First-principles data

With PBEsol ΔSCF on r²SCAN+rVV10 geometries, we obtain for a surface Al atom (bonded to 6 Ru and 3 Al, and to Zn of the adsorbate; 0.1 Å below the adsorbate-free surface's top heavy atom; one of 2 alike) beside intact adsorbed ZnEt2 on clean (110)-oriented RuAl surface (coverage = 1.00/nm2) (remark: its lab check passed, but had no case like this; at best metastable, as a reacted form is lower) an Al 2p3/2 relative binding energy (substrate line set to zero) of 0.01 eV.
With PBEsol ΔSCF on r²SCAN+rVV10 geometries, we obtain for a surface Al atom (bonded to 6 Ni and 4 Al, and to F of the adsorbate; 0.1 Å above the adsorbate-free surface's top heavy atom) beside reacted WF6 (split into F5W (on Al and Ni) and F (on Al)) on bare NiAl(110) (coverage 1.08 per nm²) (remark: its lab check passed, but had no case like this; other products may be lower) an Al 2p3/2 relative binding energy (substrate line set to zero) of 0.40 eV.
Calculations on an Al atom (bonded to O and 2 C, and to 3 O of the surface) of intact adsorbed AlMe2(OiPr) on clean α-Al2O3(0001) slab (coverage = 0.73/nm2) with PBEsol ΔSCF on r²SCAN+rVV10 geometries (remark: not checked against measurements; at best metastable, as a reacted form is lower) yield a relative Al 2p3/2 binding energy (zero at Al bonded to O and 2 C in gas-phase Me2AlOiPr) of 0.30 eV.
With PBEsol ΔSCF on r²SCAN+rVV10 geometries, we obtain for a surface Al atom (bonded to 3 N, and to Cl of the adsorbate; 1.8 Å below the adsorbate-free surface's top heavy atom) beside reacted AlCl3 (split into AlCl2 (on Al and F) and Cl (on Al)) on (0001) surface of AlN with three fluorine atoms for every four outermost aluminum atoms (coverage = 1.00/nm2) (remark: its lab check passed, but had no case like this; the slab has an unscreened polarization field; the slab's own field lowers the top's lines by roughly 0.55 eV against the substrate's; other products may be lower) an Al 2p3/2 relative binding energy (substrate line set to zero) of 0.31 eV.